First-principles data

According to DFT (r2SCAN), Au2 Ge4 Hf1 Zr1 (space group No. 99) has a states at Fermi level with spin-orbit coupling of 0.39 per eV per atom. At the r²SCAN with spin–orbit coupling level, Br6 Ca1 In2 Sn1 (space group No. 146) shows a valence spin splitting of 3 meV, a valence spin splitting coefficient α of 0.09 eV Å, a conduction spin splitting of 4 meV and a conduction spin splitting coefficient α of 0.11 eV Å. According to DFT (r2SCAN), Au6 Bi1 Ga1 (space group No. 123) has a resistivity times mean free path along worst axis of 17.4 ×10⁻¹⁶ Ω m². According to r²SCAN+rVV10, Ba1 Cl5 Y1 (space group No. 15) has a mean Bader basin volume (Ba) of 28.4 Å³, a mean Bader basin volume (Y) of 13.9 Å³ and a mean Bader basin volume (Cl) of 33.1 Å³. At the DFT (r2SCAN) level, Hf1 P1 Sc2 (space group No. 63) shows an elastic constant (C11) of 194 GPa, an elastic constant (C12) of 55.4 GPa, an elastic constant (C13) of 66.2 GPa, an elastic constant (C22) of 148 GPa, an elastic constant (C23) of 54.4 GPa and an elastic constant (C33) of 194 GPa. At the DFT (r2SCAN) level, Cu2 Pd9 Pt1 (space group No. 123) shows a site moments (Pt) of 0.27 μB. According to DFT (r2SCAN), Mg4Rh7Sb6 (space group Im-3m) has a permittivity at 633 nm (ε1) of 3.7 and a permittivity at 633 nm (ε2) of 25. At the hybrid DFT (HSE06) level, Ni2 Rb2 Se4 U1 (space group No. 2) shows a theoretical band gap of 1.65 eV. At the DFT (r2SCAN) level, Cu3 Rh2 Y1 (space group No. 191) shows a mean Bader basin volume (Y) of 14.8 Å³, a mean Bader basin volume (Rh) of 17.8 Å³ and a mean Bader basin volume (Cu) of 13.9 Å³. According to DFT (r2SCAN), C2 Gd1 Mo1 (space group No. 62) (remark: metallic, and in good metals electrons carry most of the heat) has a bulk over shear modulus of 1.92, a longitudinal sound speed of 6.22 km/s, a transverse sound speed of 3.45 km/s, a mean sound speed of 3.84 km/s, a Debye temperature of 483 K and a minimum lattice thermal conductivity of 1.3 W/(m K). According to DFT (r2SCAN), Ag1 Au2 Sn1 (space group No. 59) has an electrons per atom (filled shells, Au 5d) of 9.7, a band centre from the Fermi level (filled shells, Au 5d) of -4.65 eV, an electrons per atom (filled shells, Ag 4d) of 9.8, a band centre from the Fermi level (filled shells, Ag 4d) of -4.86 eV, an electrons per atom (filled shells, Sn 5s) of 1.7 and a band centre from the Fermi level (filled shells, Sn 5s) of -7.20 eV. According to hybrid DFT (HSE06), F12 Hg4 Sr1 (space group No. 204) has a theoretical gap of one spin of 3.50 eV. According to DFT (r2SCAN), K2 O7 P2 Sn1 (space group No. 14) has a field gradient Vzz (Sn) of -24.0 ×10²¹ V/m² and a field gradient's asymmetry (Sn) of 0.02. At the r²SCAN+rVV10 level, H3 N1 O4 (space group No. 33) shows a mean Bader basin volume (N) of 5.6 Å³, a mean Bader basin volume (H) of 1.3 Å³ and a mean Bader basin volume (O) of 15.0 Å³. At the DFT (r2SCAN) level, Ba5Ag2Au5 (space group C2/m) shows a mean Bader basin volume (Ba) of 28.7 Å³, a mean Bader basin volume (Ag) of 26.4 Å³ and a mean Bader basin volume (Au) of 36.0 Å³. According to r²SCAN+rVV10, Br6 Mg1 Np1 Tl1 (space group No. 163) has a volume of 34.7 Å³/atom.